Computed values

crystal, symmetry, method, result
I4/mmm In(101) on P63/mmc Pt2Si3(0001), -, r2SCAN+rVV10, shortest film–substrate distance 2.74 Å
InGa4As4P, R3m, r2SCAN+rVV10, shear modulus 44 GPa; modulus of elasticity 110 GPa